First-principles data

| compound | space group | system | functional | remark | defect formation energy with EF halfway between the VBM and CBM [eV] |
|---|---|---|---|---|---|
| Sr3Ga2P4 | C2/c | vacant Sr site, site 8f at 0.12 0.37 0.54, in the growth that favours it most | r2SCAN with HSE06 band edges | further charges may be stable | 1.04 |
| LiAuF4 | C2/c | vacant F site, site 8f at 0.13 0.34 0.18, in the growth that favours it most | r2SCAN with HSE06 band edges | - | 1.35 |